Simulation summary

r2SCAN+rVV10 gives the reaction Mg-O + H2O → Mg-OH + H-O of one molecule with one Mg-O bond in a-MgAl2O4 (at one 2.08 Å bond picked as typical, with the attacked Mg bonded to 5 O, and the leaving O to 1 Al and 3 Mg at angles of 89°, 109° and 128° to the bond, in the product) (remark: a learned potential made the glass; other bonds change too) a Bader charge on the attacked Mg atom of 1.68 e, a QTAIM charge of the leaving O atom of -1.49 e, a net atomic charge of the molecule's O from Bader analysis of -1.45 e and a q_Bader(transferred H) of 0.63 e.
DD-r2SCAN gives a defect pair of substitutional tin and hydrogen in an interstitial position in diamond cubic silicon in Fd-3m, cubic (μ_tot(q = +1) = 0 μB, μ_tot(q = 0) = 1 μB, q = 0 in a metastable atomic configuration) (remark: one charge is never the lowest (negative U); such values missed their lab check) a reorganization energy in charge state +1, from the optimized geometry of charge state 0 of 0.06 eV, a Huang-Rhys parameter for charge state +1, from the relaxed geometry of charge state 0 of 5.3, an effective phonon energy at charge +1, +1/0 configuration coordinate of 12 meV, a reorganization energy in charge state 0, from the optimized geometry of charge state +1 of 0.05 eV, a Huang-Rhys parameter for charge state 0, from the relaxed geometry of charge state +1 of 3.8 and an effective phonon energy at charge 0, +1/0 configuration coordinate of 14 meV.
PBEsol ΔSCF on r2SCAN+rVV10 geometries gives a surface O atom (bonded to Si; accepting 2 H bonds from O; 0.6 Å below the adsorbate-free surface's top heavy atom) beside reacted 1,3-dimethylimidazol-2-ylidene (turned into C5H9N2 (with H from the slab, with no bond to the surface)) on amorphous SiO2 surface with OH at an areal density of 4.1 nm⁻² (coverage = 0.69/nm2) (remark: its lab check passed, but had no case like this; one small patch, and a learned potential made the glass; the surface is metastable, as it has a lower form; other products may be lower) an O 1s BE (vs. E_vac of the adsorbate-free surface, one-point calibration to experiment) of 535.63 eV and an O 1s chemical shift referenced to the substrate's own O 1s line of -2.53 eV.
PBEsol predicts that a perfect crystal of fcc Cu (pulled normal to (310) at 0 K with the lateral lattice held and no shear, in its smallest cell, which allows no slip) (remark: not checked against measurements) has a σ_ideal (peak normal tensile stress) of 24.9 GPa.
harmonic transition-state theory on optB88-vdW//rev-vdW-DF2 predicts that the reaction Al(CH3)I* → AlI* + CH3* on Al-terminated Al3Ta(110) (remark: the same calculation in rev-vdW-DF2 missed its lab check on barriers; the saddle has no imaginary mode on a rigid slab; the surface itself rearranges) has a log10 of the forward rate constant in s⁻¹ at 200 °C of 3.6, a log10 of the forward rate constant in s⁻¹ at 300 °C of 5.0 and a log10 of the forward rate constant in s⁻¹ at 400 °C of 6.1.
CCSD(T)//ωB97X-D3(BJ) gives dissociative electron attachment to gas-phase AlH(AsH3) yielding H⁻ and Al(AsH3) (remark: not checked against measurements; the neutral has a lower form) a thermochemical threshold Eth(0 K) of 2.31 eV.
r2SCAN-D4//rev-vdW-DF2 predicts that the sublimation 1/2 Al2(NHtBu)2(NMe2)4(s) → AlC8H22N3(g) (molecular crystal, space group P21/c, Z = 2 in the primitive cell) (remark: the same calculation in rev-vdW-DF2 missed its lab check on differences between like compounds) has a static sublimation energy without vibrational contributions of 186.8 kJ/mol and an approximate solid-to-gas enthalpy change at 298 K (static energy change − 2RT) of 181.9 kJ/mol.
r2SCAN with semicore states gives a Ga atom (bonded to 4 O at 1.82 to 1.85 Å) in a-InGaZnO (In:Ga:Zn = 1:4:1) (pristine structure from quench run 1) (remark: such values missed their lab check; a learned potential made the glass) a nuclear quadrupole coupling constant C_Q of ⁷¹Ga of 21.5 MHz.
HSE06 predicts that oxygen vacancies in monoclinic hafnium oxide (O site, CN = 4, charge state q = +2) (remark: a lower structure may have been missed; this charge state may not be the stable one) has a radial distance r from the vacancy centre (3rd nearest O atom) of 2.45 Å and a distance from the vacancy site to the 4th closest O atom of 2.48 Å.
PBEsol predicts that wz-ZnO with a cation-site Be concentration of 25% ((0001) film, -1% epitaxial strain, one Zn36Be12O48 SQS supercell, single-domain state) (remark: not checked against measurements) has a C11 of 240 GPa, a C12 of 132 GPa, a C13 of 113 GPa, a C33 of 259 GPa and a C44 of 48 GPa.
HSE06 ΔSCF on r2SCAN+rVV10 geometries gives a Ti atom (in C9H21O3Ti; bonded to 3 O, and to 2 O of the surface) of the adsorbed product of the step O-H* + Ti(OiPr)4 → O-Ti(OiPr)3* + iPrOH on hydroxylated anatase TiO2 (001) facet with 4.7 singly coordinated OH groups per nm² (coverage = 0.78/nm2) (remark: not checked against measurements; the real surface's full reconstruction is left out; the product may have lower forms; less sure for a transition metal in a compound) a core-level Ti 2p3/2 binding-energy shift (relative to Ti bonded to 4 O in gaseous Ti(OiPr)4) of 0.25 eV.
ωB97M-V//ωB97X-D3(BJ) gives the gas-phase dissociative ionization e⁻ + RuCpMe(CO)2 → RuMe(CO)2⁺ + Cp + 2 e⁻ (remark: not checked against measurements) a thermochemical threshold Eth(0 K) of 11.32 eV.
PBEsol predicts that antisite disorder in Ru2Al3 in I4/mmm (long-range order parameter 0.75, where 1 is ordered and 0 random) (remark: run without spin, though such a defect may be magnetic) has a g(EF), electronic density of states per atom at the Fermi level of 0.44 states/(eV atom) and an E − E_perfect per atom of 0.179 eV atom⁻¹.
HSE06 gives carbon incorporated on the oxygen sublattice in tungsten trioxide in P2_1/c, monoclinic (Wyckoff site 4e with 2 W neighbors at an average distance of 1.97 Å, chemical potentials set to those of the pure elements) (remark: not converged with the cell's size; a lower state may be missing; not checked against measurements) a formation energy at the VBM for charge state +5 of -9.39 eV.
LC-ωPBE-D3(BJ)/SMD//B3LYP-D4 with no outer waters and a literature proton hydration energy predicts that the deprotonation of [HfCl(OH)3(H2O)2] to [HfCl(OH)4(H2O)]⁻ and H⁺ in aqueous solution (remark: the same calculation in ωB97M-V/SMD missed its lab check; the method's mean absolute error on like measurements is 4.1 log units) has an acid ionization constant (pK_a) at 25 °C of 8.3.
r2SCAN gives an O atom (bonded to 1 In, 1 Ga and 1 Zn; 1.94 Å from the defect) at interstitial H (charge -1; as a hydroxyl; nearest metals Ga at 2.4 Å, Zn at 2.4 Å, Ga at 2.6 Å, In at 2.8 Å and Zn at 2.9 Å) in a-InGaZnO (In:Ga:Zn = 2:2:1) (remark: not checked against measurements; a learned potential made the glass; it may ionize in a larger cell; metals trap two of the electrons, and in HSE06 such forms are almost never as stable as charge +1; without the cell's charged background, about 0.2 eV higher per unit of positive charge; with the core hole its sign may differ) an O 1s binding energy shift in the initial-state approximation, relative to the O mean in the pristine film of -0.20 eV and an initial-state O 1s core-level binding energy shift relative to the same atom in the defect-free structure of 0.24 eV.